AuCu3-type ScIn₃ was studied in r2SCAN, where its shear modulus (Hill average) equals 25.34 GPa, its Young's modulus (Hill average) equals 67.22 GPa, its elastic constant C11 equals 103.5 GPa, its elastic constant C12 equals 44.86 GPa, its elastic constant C44 equals 22.98 GPa and its Poisson's ratio (Hill average) equals 0.326.